At the DFT (PBE) level, trigonal ordered Ga0.5Al0.5N in No. 156 (-1% biaxial strain in the (0001) plane) shows an average electron effective mass of 0.23 m_0. At the DFT (PBEsol) level, trigonal lithium calcium silicate (Li2CaSiO4) in No. 152 shows an average electron effective mass of 0.62 m_0. At the DFT-LDA level, SnZn3O4 in Cm shows an average electron effective mass of 0.63 m_0. According to r²SCAN+D3(BJ), trigonal AlScTe3 in No. 156 has an average electron effective mass of 0.57 m_0. At the PW91 level, GaBP2 in R3m shows an average electron effective mass of 0.38 m_0. In the lab, unstrained HgS (β, F-43m) shows an electron mass of 0.028 m_e. At the mBJ level, wurtzite mercury sulfide (on the lattice of CdS) shows an average electron effective mass of 0.10 m_0. At the DFT (PBEsol) level, tetragonal MgBa2Cl4I2 in No. 139 (at 2 GPa) shows an average electron effective mass of 0.59 m_0. According to DFT-LDA, monoclinic ordered Cd0.75Zn0.25S0.75Se0.25 in No. 6 (+2.25% uniaxial strain along [010], other dimensions held) has an average electron effective mass of 0.11 m_0. At the DFT (PBE) level, monoclinic ordered Mg0.5Cd0.25Zn0.25S in No. 6 shows an average electron effective mass of 0.22 m_0. According to PBE+D3(BJ), trigonal ordered AlSe0.5S0.5 in No. 156 has an average electron effective mass of 0.53 m_0. At the LAK level, calcite (calcium carbonate) (+2.25% shear strain between [1-100] and [0001]) (remark: doubtful) shows an average electron effective mass of 1.63 m_0. At the DFT (PBEsol) level, tetragonal Tl3GeF7 in No. 127 (+1.6% biaxial strain in the (001) plane) shows an average electron effective mass of 0.49 m_0.